Calculated properties

Compound, System, Theory, Remark, Overall reaction energy per atom removed [eV]
"ZrO2(-111) (monoclinic, fluorinated surface, 18.0 F/nm²)", "reaction Zr* + 4 F* + 3 CH3SH(g) → Zr vacancy + ZrF(SCH3)3(g) + 3 HF(g) at a top Zr atom (originally bonded to 6 F; already out on the surface, 6.4 Å from its lattice site), surface: rebuilt, cell area: 1.33 nm²", ωB97M-V//r2SCAN+rVV10, "r2SCAN+rVV10 missed its lab check on which materials etch; the surface has many rebuilt forms, and lower ones may exist; the surface is metastable, as it has a lower form", 5.39